Within r²SCAN, Hf2Se3 (C2/m) is found to have an imaginary part of the interband dielectric function at 3 eV of 5.2 and an imaginary part of the interband dielectric function at 5 eV of 9.1.

CrRh$_{6}$Zn$_{5}$ (Cmmm) was studied in r²SCAN, where its bulk resistivity times mean free path along the axis where the product is largest equals 14.8 ×10⁻¹⁶ Ω m² and its charge-current spin polarization P$_{j}$ equals -23 %.

Within r2SCAN+rVV10, KAgAuBr$_{6}$ (P1) is found to have a net spin moment of 0.11 Bohr magnetons per atom.

Within r²SCAN, Ba$_{2}$MgF$_{6}$ (I4/mmm) is found to have an elastic stiffness C11 of 133 GPa, an elastic stiffness C12 of 35.9 GPa, an elastic stiffness C13 of 46.1 GPa, an elastic stiffness C33 of 90.9 GPa, an elastic stiffness C44 of 40.2 GPa and an elastic stiffness C66 of 33.5 GPa.

AgAuO$_{2}$ (C2/m) was studied in HSE, where its theoretical E$_{gap}$ equals 1.13 eV.

Sc$_{4}$RhPd$_{2}$ (Cmmm) was studied in r²SCAN, where its Bader partial charge averaged over Sc sites equals 1.51 e, its Bader partial charge averaged over Rh sites equals -2.16 e and its Bader partial charge averaged over Pd sites equals -1.93 e.

NaTl$_{2}$TiBr$_{6}$ (P$\bar{1}$) was studied in HSE, where its theoretical E$_{g}$^dir equals 2.62 eV and its theoretical electronic band gap E$_{g}$ with SOC included equals 2.39 eV.

W2CrAl (Immm) was studied in r²SCAN, where its unscreened free-carrier plasma energy ħω_p equals 2.54 eV, its minimum unscreened plasma energy over polarizations equals 2.05 eV, its lowest bulk plasmon energy equals 22.58 eV, its total solar absorptance of an opaque surface equals 44 %, its visible light transmittance of a 10 nm film equals 14 % and its spectral extent of optical hyperbolicity equals 0.00 eV.

Within r²SCAN, AgZn5Al (C2/c) is found to have a volume-normalized absorption cross section of a small nanosphere in water (400–700 nm) of 6.8 μm²/μm³ and a volume-normalized absorption cross section of a small nanosphere in water (700–1350 nm) of 2.8 μm²/μm³.

Ti$_{2}$Zn$_{5}$Ge (Pbam) was studied in r²SCAN, where its volume-normalized absorption cross section of a small nanosphere in water (400–700 nm) equals 14 μm²/μm³ and its volume-normalized absorption cross section of a small nanosphere in water (700–1350 nm) equals 6.2 μm²/μm³.

Within r²SCAN, ScAg$_{2}$Sn (Pmmn) is found to have a closest Ag–Ag contact distance of 2.85 Å, a distance between the nearest silver and tin atoms of 2.91 Å and a distance between the nearest scandium and tin atoms of 3.02 Å.

Within r2SCAN+rVV10, BaIrGeBi (P4/nmm) is found to have a reflectance (λ = 450 nm) of 42 %, a reflectance (λ = 550 nm) of 49 %, a reflectance (λ = 633 nm) of 57 % and a reflectance (λ = 650 nm) of 58 %.